Computed values

W4S7Se (Pm), -1% uniaxial strain along [010]; rev-vdW-DF2; calculated bandgap 0.83 eV
TaTi₃Si₂Ge₂ (Pmmm), uniaxial [010] strain of +4.5%; r2SCAN+rVV10; density of states within about 0.2 eV of the Fermi energy 0.531 states/eV per atom